Computed values

GGA-PBEsol gives alpha-quartz SiO2 in P3221 (remark: doubtful: it includes the strain energy of another functional's geometry) an energy difference ΔE with respect to the C2221 phase of -0.55 meV/atom.